Simulation summary

Ta2W3 (Fmmm), +1% uniaxial strain along [100] by EAM (force field) -> total energy per atom referenced to zero strain 1.344 meV atom⁻¹, uniaxial stress (tension positive) 2.585 GPa